Calculated properties

Formula	Symmetry	Case	Theory	Result	experiment
tetragonal Rb2SrSb2O7	I4/mmm	-	DFT-HSE06	theoretical band gap 2.10 eV	-
rhombohedral Pb2TeI2	R-3m	temperature: 300, bands: hse06, carriers: holes, doping: 19	AMSET (r²SCAN's bands fitted to HSE06's, with spin-orbit coupling)	thermoelectric power from AMSET for 10¹⁹ holes/cm³ at room temperature 143 μV/K	-
orthorhombic Cs2HfTe3	Cmcm	-	r²SCAN+rVV10	cell volume per atom 43.8 Å³/atom	-
Pb2ScSbO6	R3	-	a calculation of effective masses (r²SCAN on HSE06's structure, without spin-orbit coupling)	lowest hole effective mass in any crystal direction 0.82 m_e; hole effective mass in the heaviest direction 0.91 m_e; vertical energy spacing from the valence band edge to the next band below 0.88 eV; minimum CB to CB+1 separation ΔE_min around the CBM 0.52 eV; minimum splitting between the top two valence bands near the VBM 0.78 eV	-
tetragonal CaMgIn6	P4/mmm	-	r²SCAN, from the optical spectrum	intraband plasma energy ħω_p 7.57 eV	-
Tl2IBr	P63/mmc	-	r²SCAN+rVV10	E_compound − E_competing phases 29 meV/atom	-
hexagonal WH	P63/mmc	-	DFT-PBEsol	room-temperature resistivity 16.2 μΩ-cm	-
orthorhombic K3PtAu2	Cmcm	-	r²SCAN+rVV10	flat-surface absorptance averaged over the solar spectrum 63 %; localized surface plasmon resonance quality factor −ε1/ε2 at 633 nm 0.15; reflectivity at 633 nm 36 %	-
trigonal NaLiSi2C4	P3m1	-	G0W0@r²SCAN	theoretical Eg,dir − Eg (G0W0, no excitonic effects) 0.00 eV	-
TiGeO4	P2/c	-	PBEsol, of the electrons alone	index of refraction 2.471; birefringence Δn 0.131	-
C15 CaAl2	Fd-3m	-	DFT-r2SCAN	volumetric mass density 2.46 g/cm³; N(EF) 0.42 per eV per atom	density = 2.405 g/cm³ (X-ray density)
rhombohedral NaHoS2	R-3m	-	r²SCAN+rVV10	enthalpy of formation -2.17 eV/atom	-